Computed values

scandium zirconium rhodium silicide (Sc2ZrRh5Si2) (space group P4/mbm, #127) / r²SCAN / R at λ = 450 nm: 48 % / R at λ = 550 nm: 45 % / R at λ = 633 nm: 48 % / R at λ = 650 nm: 49 %
intermetallic Ba2Zn3Al2 (space group C2/m, #12) / r²SCAN / R at λ = 450 nm: 55 % / R at λ = 550 nm: 58 % / R at λ = 633 nm: 58 % / R at λ = 650 nm: 59 %
intermetallic Y2Rh2Pd (space group P4/mbm, #127) / r²SCAN / R at λ = 450 nm: 58 % / R at λ = 550 nm: 57 % / R at λ = 633 nm: 59 % / R at λ = 650 nm: 59 %
intermetallic InSn (space group P21/m, #11) / r²SCAN / R at λ = 450 nm: 86 % / R at λ = 550 nm: 86 % / R at λ = 633 nm: 85 % / R at λ = 650 nm: 85 %
calcium iridium zinc nitride (Ca2IrZnN) (space group P4/mmm, #123) / r²SCAN / R at λ = 450 nm: 51 % / R at λ = 550 nm: 51 % / R at λ = 633 nm: 50 % / R at λ = 650 nm: 50 %
Sr2RhCu2 (space group Immm) / r²SCAN / R at λ = 450 nm: 49 % / R at λ = 550 nm: 54 % / R at λ = 633 nm: 55 % / R at λ = 650 nm: 56 %
Zr4Ag3Au (space group P4mm) / r²SCAN / R at λ = 450 nm: 63 % / R at λ = 550 nm: 56 % / R at λ = 633 nm: 54 % / R at λ = 650 nm: 54 %
vanadium molybdenum boride (V3Mo2B6) (space group Cmmm, #65) / r²SCAN / R at λ = 450 nm: 47 % / R at λ = 550 nm: 50 % / R at λ = 633 nm: 55 % / R at λ = 650 nm: 55 %
TiPd2Zn (space group Fm-3m) / r²SCAN / R at λ = 450 nm: 40 % / R at λ = 550 nm: 48 % / R at λ = 633 nm: 53 % / R at λ = 650 nm: 52 %
intermetallic TaNbCo (space group Fmmm, #69) / r²SCAN / R at λ = 450 nm: 57 % / R at λ = 550 nm: 59 % / R at λ = 633 nm: 62 % / R at λ = 650 nm: 62 %
intermetallic Rh4Ir2Pd (space group R-3m, #166) / r²SCAN / R at λ = 450 nm: 76 % / R at λ = 550 nm: 81 % / R at λ = 633 nm: 81 % / R at λ = 650 nm: 81 %
yttrium palladium silicide (Y2PdSi3) (space group P6/mmm, #191) / r²SCAN / R at λ = 450 nm: 45 % / R at λ = 550 nm: 52 % / R at λ = 633 nm: 52 % / R at λ = 650 nm: 52 %
intermetallic Zr2Zn3In (space group Fmmm, #69) / r²SCAN / R at λ = 450 nm: 41 % / R at λ = 550 nm: 47 % / R at λ = 633 nm: 50 % / R at λ = 650 nm: 51 %
intermetallic HfMo2Ga2 (space group P4/mbm, #127) / r²SCAN / R at λ = 450 nm: 50 % / R at λ = 550 nm: 50 % / R at λ = 633 nm: 47 % / R at λ = 650 nm: 47 %
intermetallic BaPt4Zn6 (space group P-6m2, #187) / r²SCAN / R at λ = 450 nm: 60 % / R at λ = 550 nm: 65 % / R at λ = 633 nm: 69 % / R at λ = 650 nm: 69 %
intermetallic ScCu8Zn4 (space group I4/mmm, #139) / r²SCAN / R at λ = 450 nm: 60 % / R at λ = 550 nm: 61 % / R at λ = 633 nm: 75 % / R at λ = 650 nm: 76 %
La2Tc2Cl (space group P63/mmc) / r2SCAN+rVV10 / R at λ = 450 nm: 42 % / R at λ = 550 nm: 45 % / R at λ = 633 nm: 44 % / R at λ = 650 nm: 47 %
ordered LaIn0.8Al0.2 (space group P4/mmm, #123) / r²SCAN / R at λ = 450 nm: 61 % / R at λ = 550 nm: 61 % / R at λ = 633 nm: 56 % / R at λ = 650 nm: 57 %
intermetallic Ba3Pt2 (space group P-3m1, #164) / r²SCAN / R at λ = 450 nm: 39 % / R at λ = 550 nm: 29 % / R at λ = 633 nm: 23 % / R at λ = 650 nm: 26 %
intermetallic La5Au4Ga (space group P4/mmm, #123) / r²SCAN / R at λ = 450 nm: 52 % / R at λ = 550 nm: 63 % / R at λ = 633 nm: 61 % / R at λ = 650 nm: 60 %
lithium iron germanide (LiFe6Ge4) (space group R-3m, #166) / r²SCAN / R at λ = 450 nm: 51 % / R at λ = 550 nm: 51 % / R at λ = 633 nm: 53 % / R at λ = 650 nm: 54 %
intermetallic Rh2NiAl (space group P4/mmm, #123) / r²SCAN / R at λ = 450 nm: 58 % / R at λ = 550 nm: 61 % / R at λ = 633 nm: 62 % / R at λ = 650 nm: 62 %
intermetallic Zr2TaRh (space group P4/mmm, #123) / r²SCAN / R at λ = 450 nm: 49 % / R at λ = 550 nm: 58 % / R at λ = 633 nm: 61 % / R at λ = 650 nm: 61 %
palladium gold arsenide (Pd6AuAs) (space group C2/m, #12) / r²SCAN / R at λ = 450 nm: 53 % / R at λ = 550 nm: 59 % / R at λ = 633 nm: 63 % / R at λ = 650 nm: 63 %
intermetallic Hf2TaNi (space group P4/mmm, #123) / r²SCAN / R at λ = 450 nm: 53 % / R at λ = 550 nm: 64 % / R at λ = 633 nm: 67 % / R at λ = 650 nm: 67 %
intermetallic Sr2IrAl3 (space group P63/mmc, #194) / r²SCAN / R at λ = 450 nm: 49 % / R at λ = 550 nm: 51 % / R at λ = 633 nm: 45 % / R at λ = 650 nm: 45 %
intermetallic MgTi2Pd8 (space group C2/m, #12) / r²SCAN / R at λ = 450 nm: 60 % / R at λ = 550 nm: 59 % / R at λ = 633 nm: 58 % / R at λ = 650 nm: 59 %
lithium lanthanum platinum silicide (LiLa2Pt4Si3) (space group P-4m2, #115) / r²SCAN / R at λ = 450 nm: 39 % / R at λ = 550 nm: 45 % / R at λ = 633 nm: 49 % / R at λ = 650 nm: 48 %
calcium thallium nitride (Ca7Tl3N2) (space group Cmmm, #65) / r²SCAN / R at λ = 450 nm: 39 % / R at λ = 550 nm: 41 % / R at λ = 633 nm: 38 % / R at λ = 650 nm: 38 %
In3Sb (space group Pmmm) / r2SCAN+rVV10 / R at λ = 450 nm: 83 % / R at λ = 550 nm: 84 % / R at λ = 633 nm: 84 % / R at λ = 650 nm: 84 %
Ag2CdSnS4 (space group Pm) / r2SCAN+rVV10 / R at λ = 450 nm: 24 % / R at λ = 550 nm: 22 % / R at λ = 633 nm: 22 % / R at λ = 650 nm: 22 %
NiCu2Al3 (space group Cmmm) / r²SCAN / R at λ = 450 nm: 63 % / R at λ = 550 nm: 63 % / R at λ = 633 nm: 63 % / R at λ = 650 nm: 63 %